Calculated properties

Q: What does r2SCAN+rVV10 give for the reaction Si-Si + NH3 → Si-NH2 + H-Si of one molecule with one Si-Si bond in silicon-rich hydrogenated amorphous silicon nitride (SiN:H) with 13% H (modelled as Si52N56H16) (at one 2.6 Å bond picked for a low transition state, with the attacked Si bonded to 2 N and 2 Si, and the leaving Si to 1 N and 3 Si at angles of 109°, 112° and 126° to the bond, with the molecule beside it, before it reacts) (remark: the glass is a bond-switching model)?
A: The distance from the attacked Si to the leaving Si is 2.62 Å, the distance from the attacked Si to the molecule's N is 2.13 Å, the distance from the molecule's N to the transferred H is 1.02 Å and the distance from the leaving Si to the transferred H is 2.93 Å.